Calculated properties

DFT (r2SCAN) predicts that Sr₂SnNbO₆ in P4/mmm has an electronic DOS in a window of about ±0.2 eV centered on the Fermi energy of 0.338 states/eV per atom.
DFT (PBE) predicts that Cd₃GaN in Pm3̄m (on the lattice of Zn3GaN) has an electronic DOS in a window of about ±0.2 eV centered on the Fermi energy of 0.408 states/eV per atom.
vdW-DF-cx predicts that Ta₂CSi in R3̄m has an electronic DOS in a window of about ±0.2 eV centered on the Fermi energy of 0.652 states/eV per atom and an average Fermi velocity of 5.238 10⁵ m/s.
RPBE+SOC predicts that TiN in Fm3̄m (on the lattice of ZrN) has an electronic DOS in a window of about ±0.2 eV centered on the Fermi energy of 0.627 states/eV per atom, an average Fermi velocity of 5.146 10⁵ m/s, a polycrystalline shear modulus in the Voigt-Reuss-Hill approximation of 71.40 GPa, an aggregate Young's modulus Y (VRH) of 164.5 GPa, a second-order elastic constant C11 of 122.7 GPa and a second-order elastic constant C12 of 56.91 GPa. In the lab, unstrained TiN (cubic, Fm-3m) shows a shear modulus of 192 GPa and a Young's modulus of 370 GPa.